First-principles data

- bare h-La$_{2}$O$_{3}$(0001), O atom (bonded to H and C, and to 2 La of the surface) of intact adsorbed HCOOH, coverage 0.83 per nm²: PBEsol ΔSCF on r²SCAN+rVV10 geometries (remark: its lab check passed, but had no case like this; at best metastable, as a reacted form is lower; a bond of the surface opens; a little less sure, as it converged slowly) O 1s binding energy (referenced to the vacuum level of the adsorbate-free surface, calibrated to one measured line) 537.03 eV
- SiO$_{2}$(101) (α-cristobalite, single SiOH: 4.9 nm⁻²), surface O atom (bonded to Si, and to Si of the adsorbate; level with the adsorbate-free surface's top heavy atom) beside the adsorbed product of the step O-SiH2(NEt2)* + O3 → O-SiH2(NEtCHMe-OOOH)* (earlier: SiH2(NEt2)2 binds at O-H and loses NEt2 as HNEt2), coverage 0.61 per nm²: PBEsol ΔSCF on r²SCAN+rVV10 geometries (remark: its lab check passed, but had no case like this; the product may have lower forms) O 1s binding energy (referenced to the vacuum level of the adsorbate-free surface, calibrated to one measured line) 537.70 eV, binding energy offset of the oxygen 1s photoemission peak from the substrate's own peak -0.24 eV
- hydroxylated monoclinic HfO$_{2}$($\bar{1}$11) slab carrying 2.3 terminal OH groups, 2.3 bridging OH groups and 2.3 H$_{2}$O molecules per square nanometer of surface, surface O atom (bonded to H and 3 Hf; 1.6 Å below the adsorbate-free surface's top heavy atom) beside reacted NF3 (split into FNO (with O from the slab, with no bond to the surface) and 2 × F (on Hf)), coverage 0.76 per nm²: PBEsol ΔSCF on r²SCAN+rVV10 geometries (remark: its lab check passed, but had no case like this; other products may be lower) O 1s binding energy (referenced to the vacuum level of the adsorbate-free surface, calibrated to one measured line) 536.66 eV, binding energy offset of the oxygen 1s photoemission peak from the substrate's own peak 1.78 eV
- hydroxylated monoclinic ZrO2(001), with 7.5 bridging OH per nm², O atom (in C9H21O3Ti; bonded to C and Ti; one of 2 alike) of the adsorbed product of the step O-H* + Ti(OiPr)4 → O-Ti(OiPr)3* + iPrOH, coverage 0.93 per nm²: HSE06 ΔSCF on r²SCAN+rVV10 geometries (remark: its lab check passed, but had no case like this; the product may have lower forms) O 1s binding energy (referenced to the vacuum level of the adsorbate-free surface, calibrated to one measured line) 535.81 eV, binding energy offset of the oxygen 1s photoemission peak from the substrate's own peak 0.76 eV
- hydroxylated α-Al$_{2}$O$_{3}$(0001) surface with 15.3 bridging OH groups per nm², surface O atom (bonded to 2 Al, and to Zr of the adsorbate; accepting an H bond from O; level with the adsorbate-free surface's top heavy atom) beside the adsorbed product of the step O-H* + Zr(NEtMe)4 → O-Zr(NEtMe)3* + HNEtMe, coverage 0.73 per nm²: HSE06 ΔSCF on r²SCAN+rVV10 geometries (remark: its lab check passed, but had no case like this; the product may have lower forms) O 1s binding energy (referenced to the vacuum level of the adsorbate-free surface, calibrated to one measured line) 533.29 eV, binding energy offset of the oxygen 1s photoemission peak from the substrate's own peak -0.86 eV
- ZnO(10$\bar{1}$0) (wurtzite), fluorinated, 11.9 F per square nanometre, surface O atom (bonded to 2 Zn, and to Hf of the adsorbate; 1.7 Å below the adsorbate-free surface's top heavy atom) beside intact adsorbed HfCl4, coverage 0.75 per nm²: HSE06 ΔSCF on r²SCAN+rVV10 geometries (remark: its lab check passed, but had no case like this; the surface is metastable, as it has a lower form; at best metastable, as a reacted form is lower; a bond of the surface opens) O 1s binding energy (referenced to the vacuum level of the adsorbate-free surface, calibrated to one measured line) 537.53 eV, binding energy offset of the oxygen 1s photoemission peak from the substrate's own peak 0.28 eV
- hydroxylated anatase TiO2(001), with 4.7 terminal OH per nm², surface O atom (bonded to 2 Ti, and to Ti of the adsorbate; 1.1 Å below the adsorbate-free surface's top heavy atom) beside the adsorbed product of the step O-H* + Ti(OMe)4 → O-Ti(OMe)3* + MeOH, coverage 0.78 per nm²: HSE06 ΔSCF on r²SCAN+rVV10 geometries (remark: its lab check passed, but had no case like this; the real surface's full reconstruction is left out; the product may have lower forms) O 1s binding energy (referenced to the vacuum level of the adsorbate-free surface, calibrated to one measured line) 535.35 eV, binding energy offset of the oxygen 1s photoemission peak from the substrate's own peak -0.41 eV
- metal-insulator-metal stack of monoclinic (010) ZrO$_{2}$ with (001) TiN electrodes and an additional oxygen dose of 5.5 × 10¹⁴ atoms/cm², O atom (bonded to 3 Zr at 2.09 to 2.11 Å; 2.8 Å from the defect's centre; 4.7 Å into the monoclinic ZrO2(010) from the electrode's outer plane) at interstitial O (4.3 Å into the monoclinic ZrO2(010) from the electrode's outer plane) in a stack: r²SCAN ΔSCF (remark: atoms' shifts narrowly missed their lab check; one small model of the interface; includes a wider rearrangement of the stack; the oxide's binding energies are probably too high) O 1s CEBE (zero at E$_{F}$, scale calibrated to one measured line) 530.25 eV